Formula	Symmetry	System	Theory	Remark	Result
Lu2IrPd	Fm-3m, no. 225	-	PBEsol	-	phonon contribution to the resistivity at T = 300 K along the best-conducting axis, including spin-orbit effects 6.74 uOhm cm; electrical resistivity anisotropy ratio (max/min) including spin-orbit coupling 1; ρph(77 K) from Ziman's formula (SOC included) 1.38 uOhm cm; temperature coefficient of the phonon-limited resistivity at 300 K with spin-orbit coupling 0.345 % per K; electron transport lifetime τtr at 300 K (Drude model, SOC included) 23.2 fs; Drude plasma frequency ωp from PBEsol with SOC 5.60 eV
TiMoNi6	P-6m2, no. 187	-	PBEsol	-	resistivity of a square wire of width 8 nm at 300 K 41.0 uOhm cm
SbBr3	R3	-	HSE06	-	computed minimum direct band gap 3.33 eV
Th2RhAu	P2_1/m, no. 11	wavelength: 633, thickness: 10	r2SCAN, for the best-conducting or the mean polarisation	above a zero of ε1 at 2.75 eV that is too damped to count	lowest plasmon resonance energy (max-conductivity or avg. polarization) 13.31 eV
RhVSe4	P-42m	-	PBEsol	-	magnetic moment per atom 0.00 μB per atom
Ca2MgAl3	R-3m, no. 166	-	r2SCAN	-	solar absorptance of a flat surface 33 %; −ε1/ε2 at 250 nm 1.12; 250 nm reflectivity 61 %; T_vis (daylight, 10 nm thick film) 28 %
SrPt2Al2	I4/mmm, no. 139	-	r2SCAN	-	theoretical density 8.91 g/cm³; decomposition energy (negative if stable) -32 meV per atom; cohesive energy per atom 5.14 eV atom⁻¹; D(EF) 0.41 per eV per atom
La6IrCu	Amm2	-	r2SCAN	-	max. atomic moment 0.15 μB; magnetization 0.06 T; energy by which FM order is favored over the best competing order 14 meV per magnetic atom
scheelite-type HfGeO4	-	-	r2SCAN	-	computed minimum direct band gap 5.14 eV
ThRuBi	F-43m, no. 216	-	r2SCAN+rVV10	-	formation energy per atom -0.46 eV atom⁻¹
InAlTe3	R3m, no. 160	-	at 0 K, r2SCAN+rVV10	-	largest component of the clamped Pockels tensor 8.40 pm/V; highest clamped EO figure of merit n³r 190.6 pm/V; clamped (n³r/ε)_max with ε along the field 20.73 pm/V
V2MoO8	Cm	-	r2SCAN	-	formation energy per atom -2.30 eV atom⁻¹